First-principles data

zinc-blende CdTe (F-43m), Zn on Cd's site, neutral / HSE06 (partly with r2SCAN force constants) + T-matrix and Boltzmann transport (remark: the same calculation in r2SCAN missed its lab check; a lower structure may have been missed; this charge state may not be the stable one) / defect concentration giving ΔκL/κL,0 = −10% at room temperature: 1.4e+20 cm⁻³
adsorbate-free (111) surface of CoSi2 with Si/Co/Si as its top three atomic layers, surface Si atom (bonded to 3 Co and 2 Si, and to Cl of the adsorbate; level with the adsorbate-free surface's top heavy atom) beside reacted GeCl4 (split into Cl3Ge (on Co and Si) and Cl (on Co and Si)), adsorbate coverage of 0.91 per nm² / r2SCAN ΔSCF on r2SCAN+rVV10 geometries (remark: its lab check passed, but had no case like this; other products may be lower) / EB(Si 2p3/2) (EF = 0, calibrated to one experimental line): 99.75 eV / Si 2p3/2 CLS relative to the substrate component: 0.36 eV / initial-state Si 2p3/2 chemical shift referenced to the substrate signal: 0.41 eV / final-state relaxation term in BE(Si 2p3/2) − BE(substrate Si 2p3/2): -0.05 eV
one Nb adatom on pseudomorphic 2 ML Nb/Ta(110) / RPBE (remark: not checked against measurements; functionals disagree on its spin; the added element's arrangement is assumed) / lowest hopping diffusion barrier: 0.233 eV
uncovered (111) face of copper, S atom (bonded to 3 Cu of the surface) of reacted COS (split into CO (on Cu) and S (on Cu)), adsorbate coverage of 1.14 per nm² / r2SCAN on r2SCAN+rVV10 geometries (remark: other products may be lower) / S Bader charge (ground state): -0.59 e / final-state partial charge on S from Bader analysis, including the charge of the core hole: -0.52 e / number of electrons gained by the adsorbate on core-hole formation from Bader analysis, which overestimates the charge transfer: 0.94
antipolar orthorhombic (Pbca) ZrO2 doped with 9.38 cat.% Zn, charge-compensated by oxygen vacancies on 4.69% of the O sites, zero pressure, one Zr29Zn3O61 SQS / r2SCAN meta-GGA (remark: not checked against measurements) / pseudocubic short-axis length: 5.062 Å / intermediate edge length of the pseudocubic cell: 5.116 Å / longest cell edge in the pseudocubic setting: 5.217 Å
hydroxylated α-cristobalite SiO2(101) with 4.9 single silanols per nm², reaction O-SiMe3* + H2O → O-H* + SiMe3(OH) (inhibitor's displacement; following O-H* + SiMe3(NMe2) → O-SiMe3* + HNMe2; the grafted Si is bonded to one O of the surface), surface cell area 1.63 nm² / transition-state theory on rev-vdW-DF2//r2SCAN+rVV10 (remark: not checked against measurements) / log10 of the rate coefficient in s⁻¹ for crossing the barrier out of the adsorbed state at 300 °C: -2.2 / log10 of the rate coefficient in s⁻¹ for crossing the barrier out of the adsorbed state at 400 °C: -0.2
gas-phase reaction GaCl2(O2CH) → GaHCl2 + CO2 / ωB97M-V//PBE0-D3(BJ) (remark: not checked against measurements) / reaction enthalpy change, ΔH_rxn (298 K): 73.8 kJ mol⁻¹ / ΔG_rxn at 298 K and 1 bar: 28 kJ mol⁻¹ / ΔG_rxn at 500 K and 1 bar: -4 kJ mol⁻¹ / ΔG_rxn at 700 K and 1 bar: -35 kJ mol⁻¹
the gas-phase dissociation CClBrI2 → CClBrI + I / CCSD(T)//ωB97X-D3(BJ) (remark: not checked against measurements) / bond dissociation energy (BDE) at 0 K: 1.61 eV
P-doped Ge (Fd-3m, 8.1×10²⁰ cm⁻³, 1.85 at.% substitutional P), periodic charge-neutral doping, pristine r2SCAN lattice constants, SOC not included, using the L-valley conduction band edge / TASK on r2SCAN geometries (remark: not checked against measurements) / number of free electrons donated by each dopant atom: 1
4H-SiC (No. 186), substitutional Er on the C site, lattice site of multiplicity 2 and Wyckoff letter a, bonded to 4 Si, bond lengths averaging 1.89 Å / DD-RSH-CAM / r_min(Er–C), charge state q = +5: 2.47 Å / off-centre displacement of the Er atom at charge +5: 1.02 Å / r_min(Er–C), charge state q = +4: 2.46 Å / off-centre displacement of the Er atom at charge +4: 1.02 Å / r_min(Er–Si), charge state q = +3: 2.35 Å / off-centre displacement of the Er atom at charge +3: 1.02 Å
the gas-phase dissociation FeH(CO)3⁺ → FeH(CO)2 + CO⁺ / ωB97M-V//ωB97X-D3(BJ) (remark: not checked against measurements; far from the other functionals; a ground state's spin is unsure) / E_diss at 0 K: 8.07 eV
amorphous In-Zn oxide (In:Zn = 1:3), nearest metal to an H on metal at interstitial H (charge -1) / r2SCAN meta-GGA (remark: such values missed their lab check; a learned potential made the glass; some sites include a lasting rearrangement of the glass; most sites probably have a lower form) / mean absolute ⁶⁷Zn quadrupolar coupling constant C_Q over 15 sites where that atom is Zn: 15.5 MHz / min abs(C_Q) of ⁶⁷Zn over 15 sites where the atom is Zn: 7.3 MHz / ⁶⁷Zn NMR quadrupolar coupling magnitude abs(C_Q), highest of 15 Zn sites: 22.6 MHz / 1σ spread in the magnitude of C_Q(⁶⁷Zn) across 15 Zn sites: 3.8 MHz / size of the quadrupole coupling C_Q of ⁶⁷Zn (mean over the 10 sites where it's bonded to 3 O and 1 H): 15.0 MHz / size of the quadrupole coupling C_Q of ⁶⁷Zn (mean over the 4 sites where it's bonded to 4 O and 1 H): 17.1 MHz